| formula | space group | system | method | remark | result |
|---|---|---|---|---|---|
| ErPd2Si2 | I4/mmm | (100) surface, 4.1 Å film | GGA-PBEsol | - | nearest-neighbor distance averaged over all atoms 2.476 angstrom; film thickness (nucleus to nucleus) 2.342 angstrom; shortest interatomic distance 2.373 angstrom |
| Cd₄HgSe₂Te₃ | R3m | - | PBEsol+D3(BJ) | doubtful: it includes the strain energy of another functional's geometry | enthalpy of formation -0.25 eV atom⁻¹ |
| La₈As₅S₃ | R3̄m | neutral Laᵢ, 32-atom cell, from the pure elements | optB88-vdW | doubtful: it includes the strain energy of another functional's geometry | formation energy 4.57 eV |
| Na2BaMgP2O8 | P-3 | S substituting for O (5-fold site), 1 in 24 | r²SCAN | - | lattice parameter a 5.323 angstrom; unit-cell edge length c 7.098 angstrom; average distance from the dopant atom to the nearest neighboring atom 1.992 angstrom; relative change in volume per atom 2.793 % |